Calculated properties

formula  case  functional  result
third activated complex of the reaction in which HF splits the zirconium–oxygen bond of Zr(OH)2F-OZr(OH)3 (a cluster mimicking ZrO2) in aqueous solution  3 further explicit waters, etchant at 1 mol/L, a path on which the metal first binds the new group; at this point: Zr-O breaks  ωB97M-V/SMD//B3LYP-D4  Zr-O Wiberg bond order (bond to the leaving group) 0.05; intrinsic atomic orbital charge on the central Zr 1.85 e; intrinsic atomic orbital charge on the leaving O -0.84 e
TS3 of aqueous Zr-O bond cleavage in Zr(OH)3-OZr(OH)3 (a ZrO2 cluster model) by H2O2 with its O-O bond intact  3 further explicit waters, etchant at 1 mol/L, a path on which the metal first binds the new group; at this point: Zr-O forms, Zr-O breaks and H transfer  ωB97M-V/SMD//B3LYP-D4  Zr-O Wiberg bond order (bond to the leaving group) 0.10; intrinsic atomic orbital charge on the central Zr 1.74 e; intrinsic atomic orbital charge on the leaving O -0.84 e; Zr-O Wiberg bond order (forming bond) 0.27
TS2 structure on the Zr–O cleavage pathway of Zr(OH)3-OZr(OH)3 (a molecular model of ZrO2) reacting with H3PO4 in water  2 further explicit waters, etchant at 1 mol/L, a path on which the metal first binds the new group; at this point: H transfer  ωB97M-V/SMD//B3LYP-D4  Zr-O Wiberg bond order (bond to the leaving group) 0.77; intrinsic atomic orbital charge on the central Zr 1.82 e; intrinsic atomic orbital charge on the leaving O -0.85 e
the second transition state in the aqueous cleavage of the Zr-O bond of Zr(OH)3-OZr(OH)3 (a cluster model of ZrO2) by NH2OH (by its O)  3 further explicit waters, etchant at 1 mol/L, a path on which the metal first binds the new group; at this point: Zr-O breaks  ωB97M-V/SMD//B3LYP-D4  Zr-O Wiberg bond order (bond to the leaving group) 0.04; intrinsic atomic orbital charge on the central Zr 1.77 e; intrinsic atomic orbital charge on the leaving O -0.86 e
first intermediate in the aqueous cleavage of the Zr-O bond of Zr(OSiH3)2(OH)-OSiH3 (a cluster model of a silicate of Zr) by H3PO4  3 further explicit waters, etchant at 1 mol/L, a path on which the metal first binds the new group; at this point: with the bond whole and a new group other than water on the metal  ωB97M-V/SMD//B3LYP-D4  Zr-O Wiberg bond order (bond to the leaving group) 0.66; intrinsic atomic orbital charge on the central Zr 1.73 e; intrinsic atomic orbital charge on the leaving O -0.94 e